Computed values

| Formula | Functional | Remark | Result |
|---|---|---|---|
| P2/c Lu2WO6(101) on R-3c Al2O3(01-12) | r2SCAN+rVV10 with HSE06 band edges | - | valence band offset (Lu₂WO₆ relative to Al₂O₃) -0.0530 eV; conduction band offset (Lu₂WO₆ relative to Al₂O₃) -3.51 eV |
| P42/mnm ZnF2(101) on P21/c Bi2O3(010) | r2SCAN+rVV10 with HSE06 band edges | - | valence band offset (ZnF₂ relative to Bi₂O₃) -3.01 eV; conduction band offset (ZnF₂ relative to Bi₂O₃) 0.0858 eV |
| C2/m Zn2V2O7(111) on P42/mnm MgF2(100) | r2SCAN+rVV10 with HSE06 band edges | - | valence band offset (Zn₂V₂O₇ relative to MgF₂) 2.94 eV; conduction band offset (Zn₂V₂O₇ relative to MgF₂) -3.24 eV |
| ThSe₂(001) (Pnma)/Si(111) (Fd3̄m) heterointerface | r2SCAN+rVV10 with HSE06 band edges | - | valence band offset (ThSe₂ relative to Si) -0.352 eV; conduction band offset (ThSe₂ relative to Si) -0.417 eV |
| CuGaO₂(011̄2) (R3̄m)/BaHCl(001) (P4/nmm) heterointerface | r2SCAN+rVV10 with HSE06 band edges | - | valence band offset (CuGaO₂ relative to BaHCl) 0.979 eV; conduction band offset (CuGaO₂ relative to BaHCl) -1.01 eV |
| R-3m LaCuO2(01-12) on Pm-3m BaSnO3(100) | r2SCAN+rVV10 with HSE06 band edges | - | valence band offset (LaCuO₂ relative to BaSnO₃) 0.980 eV; conduction band offset (LaCuO₂ relative to BaSnO₃) 2.21 eV |
| Al₅C₃N(0001) (P6₃/mmc)/Ge(100) (Fd3̄m) heterointerface | r2SCAN+rVV10 with HSE06 band edges | - | valence band offset (Al₅C₃N relative to Ge) -1.59 eV; conduction band offset (Al₅C₃N relative to Ge) 0.0448 eV |
| C2/m Ga2O3(100) on F-43m ZnTe(100) | r2SCAN+rVV10 with HSE06 band edges | - | valence band offset (Ga₂O₃ relative to ZnTe) -3.43 eV; conduction band offset (Ga₂O₃ relative to ZnTe) -1.29 eV |
| F-43m InSb(100) on Fm-3m PbTe(100) | r2SCAN+rVV10 with HSE06 band edges | - | valence band offset (InSb relative to PbTe) 0.503 eV; conduction band offset (InSb relative to PbTe) 0.206 eV |
| SrCuAs(101̄0) (P6₃/mmc)/InGaP₂(100) (P4̄m2) [zincblende (110)] heterointerface | r2SCAN+rVV10 with HSE06 band edges | - | valence band offset (SrCuAs relative to InGaP₂) 1.05 eV; conduction band offset (SrCuAs relative to InGaP₂) -0.203 eV |
| NaErS₂(101̄4) (R3̄m)/Si(100) (Fd3̄m) heterointerface | r2SCAN+rVV10 with HSE06 band edges | 4f levels left out | valence band offset (NaErS₂ relative to Si) -1.92 eV; conduction band offset (NaErS₂ relative to Si) 0.106 eV |
| Te(101̄0) (P3₁21)/YCuO₂(112̄0) (P6₃/mmc) heterointerface | r2SCAN+rVV10 with HSE06 band edges | - | valence band offset (Te relative to YCuO₂) 0.724 eV; conduction band offset (Te relative to YCuO₂) -2.79 eV |